Simulation summary

At the DFT (r2SCAN) level, rhombohedral Cu1 Pt4 S8 in #166 shows a N(EF) including spin-orbit coupling of 0.18 per eV per atom and a cohesive energy per atom with spin-orbit coupling (SOC) of 4.05 eV per atom. According to DFT (r2SCAN), tetragonal Au5 Ca2 Si2 in #123 has a N(EF) including spin-orbit coupling of 0.30 per eV per atom. At the DFT (r2SCAN) level, tetragonal Mn2 Ru1 Sn1 in #119 shows a N(EF) including spin-orbit coupling of 0.35 per eV per atom. At the DFT (r2SCAN) level, TaPdPt in Ama2 shows a N(EF) including spin-orbit coupling of 0.38 per eV per atom. At the r²SCAN+rVV10 level, RbCuZrTe3 in P21/m shows a N(EF) including spin-orbit coupling of 0.03 per eV per atom.